Simulation summary

GaAs(110) with OH singly bound to each top Ga and H singly bound to each top As, etch step *AsH + HCl(g) → Cl (on 1 Ga) + *AsH-H (HCl splitting its H-Cl bond), 1.35 nm² cell by r2SCAN+rVV10 (remark: not checked against measurements; the surface is metastable, as it has a lower form) -> E(product) − E(separated reactants) -0.19 eV
the reaction CH3C(CH)CH* → CH3C(C)CH* + H* on Al/Cu-terminated θ-CuAl2(101) by rev-vdW-DF2 (remark: not checked against measurements; the surface itself rearranges) -> reaction energy relative to isolated adsorbed species, without coadsorbate interactions 0.16 eV
reaction (Cp)* → CHCHCHCHCH* on Si-terminated Mo5Si3(110) by optB88-vdW//rev-vdW-DF2 (remark: not checked against measurements) -> reaction energy relative to isolated adsorbed species, without coadsorbate interactions -0.31 eV
the reaction HCN* → CN* + H* on Ir(111) precovered with 6.8 CN per nm², 1.03 nm² cell by RPBE//rev-vdW-DF2 (remark: not checked against measurements; the layer rearranges into a higher form than its reference, and a lower one may exist; the search may have missed a lower arrangement of the layer) -> reaction energy relative to isolated adsorbed species, without coadsorbate interactions 1.29 eV
otherwise bare Si0.5Ge0.5(001)-2×1 surface, biaxially strained by −2.0% to match the in-plane lattice of Si, reaction SnH2* → SnH* + H* (decomposition of an adsorbed fragment; the group's H moves to a surface Ge atom that is bonded to its site) bridging neighbouring atoms of two dimers in one row (Si and Si), 2.36 nm² cell by HSE06-D3(BJ)//r2SCAN+rVV10 (remark: not checked against measurements; one random arrangement of the alloy) -> reaction energy into the product at the optimal site identified -0.51 eV
SiHCl3* dissociation to SiHCl2* and Cl* on the Ni/Si-terminated NiSi(111) surface at a preadsorbed PF3 coverage of 2.6 nm⁻², 1.16 nm² cell by rev-vdW-DF2 (remark: not checked against measurements) -> reaction energy relative to isolated adsorbed species, without coadsorbate interactions -1.36 eV
the reaction CHNH* → HCN* + H* on Al-terminated D023-ZrAl3(110) by RPBE//rev-vdW-DF2 (remark: not checked against measurements) -> reaction energy relative to isolated adsorbed species, without coadsorbate interactions 0.20 eV
SiCl2N(CH3)2* dissociation to SiClN(CH3)2* and Cl* on Mo/Si-terminated t-MoSi2(110) by RPBE//rev-vdW-DF2 (remark: not checked against measurements) -> reaction energy relative to isolated adsorbed species, without coadsorbate interactions -0.29 eV
the reaction HfH(cyclo[CCHCHCHCH])CpCl* → HfHCpCl* + cyclo[CCHCHCHCH]* on Hf/N-terminated HfN(100) by optB88-vdW//rev-vdW-DF2 (remark: this method puts whole depositions too far uphill) -> reaction energy relative to isolated adsorbed species, without coadsorbate interactions 0.62 eV
amorphous HfO2, reaction Hf-O + H2S → Hf-SH + H-O of one molecule with one Hf-O bond, at one 2.08 Å bond picked for a low transition state and for a low product, with the attacked Hf bonded to 6 O, and the leaving O to 3 Hf at angles of 106° and 147° to the bond by PBE0-D3(BJ) on r2SCAN+rVV10 geometries (remark: the same calculation in r2SCAN+rVV10 missed its lab check on reaction energies; a learned potential made the glass; other bonds change too; the search is unsure in glasses with a metal; the attacked bond doesn't fully break) -> energy of reaction from the separated gas molecule and glass, negative when energetically favored -0.13 eV
Cu(P(CH3)3)* → Cu* + P(CH3)3* at the Al/Cu-terminated η2-CuAl(001) surface, with axes labelled so that b < c < a by rev-vdW-DF2 (remark: this method puts whole depositions too far uphill) -> reaction energy relative to isolated adsorbed species, without coadsorbate interactions 0.34 eV
surface reaction Rh(CH2CHCH2)(CO)2(ads) + O(ads) → Rh(CH2CHCH)(CO)2(ads) + OH(ads) on Rh(100) by r2SCAN+rVV10//rev-vdW-DF2 (remark: this method puts whole depositions too far uphill) -> reaction energy relative to isolated adsorbed species, without coadsorbate interactions -0.23 eV